At the rev-vdW-DF2 level, LaRhGa4SiGe (space group P4mm) (remark: doubtful: it includes the strain energy of another functional's geometry) shows a mixing energy relative to LaRhGa₄Si₂ and LaRhGa₄Ge₂ in the P4/mmm structure of 3.048 meV/atom.